| Compound | Space group | Case | Theory | Remark | Density of states within about 0.2 eV of the Fermi level [states/eV per atom] |
|---|---|---|---|---|---|
| Ni$_{2}$CoSi$_{6}$ | P$\bar{3}$m1 | (11$\bar{2}$0) facet, thickness t = 7.6 Å | DFT (LDA) | doubtful | 0.259 |